r2SCAN with HSE06 band edges run on ZnAl2O4 spinel (Fd-3m), Mn on Zn's site (remark: Its formation energy is below zero at every Fermi level, so either the crystal takes up this defect in bulk, or a competing phase that would limit it isn't listed) finished: emission FWHM at 300 K for electron capture in charge state +1 = 0.80 eV
r2SCAN with HSE06 band edges run on Bi3Al5O12 (Ia-3d), interstitial Al (remark: further charges may be stable) finished: PL FWHM (300 K, hole capture, initial charge +1) = 0.66 eV
r2SCAN with HSE06 band edges run on K2(OH)Br (P21/m), Br vacancy finished: PL FWHM (300 K, hole capture, initial charge 0) = 0.49 eV
r2SCAN with HSE06 band edges run on AgBi4F13 (I-4), interstitial Bi (remark: further charges may be stable) finished: PL FWHM (300 K, hole capture, initial charge +2) = 0.67 eV